According to DFT (PBEsol), MgZnPbMnO$_6$ (space group R3, rhombohedral) has an enthalpy of mixing ΔH$_{mix}$ from the R3 end members Mg$_2$PbMnO$_6$ and Zn$_2$PbMnO$_6$ of 6.554 meV atom⁻¹, a Poisson's ratio (Hill) of 0.316, a longitudinal sound velocity v$_l$ (polycrystalline) of 6.218 km s⁻¹, a transverse elastic wave velocity in the polycrystal of 3.225 km s⁻¹ and a Debye temperature from elastic wave velocities of 485.5 K.